Formula & Symmetry & System & Functional & Remark & Result \\
\hline
C15 ScAl$_{2}$ & #227 & - & WC & - & density of states N(E) averaged over approximately E$_{F}$ ± 0.2 eV 0.637 states/eV per atom \\
AlGaSb2 & P-4m2 & - & HSE06@PBE & - & calculated energy band gap 1.08 eV \\
CdAs2O6 & P-31m & - & PET-OMat-S (machine-learned potential) & - & C$_{44}$ 36.64 GPa; Poisson's ratio (Voigt–Reuss–Hill average) 0.299; longitudinal wave speed c$_{L}$ in a polycrystal 6.028 km/s; aggregate shear-wave velocity V$_{S}$ 3.227 km/s; θ$_{D}$ from the mean sound velocity 473.4 K \\
WPtSe$_{4}$ & - & 2D form & HSE03 & doubtful: this k-mesh is coarse for a metal & work function 5.03 eV \\